DFT results

We ran r2SCAN on Y2NiPdSi (Imm2) and found that its density of states within about 0.2 eV of the Fermi level is 0.687 states/eV per atom.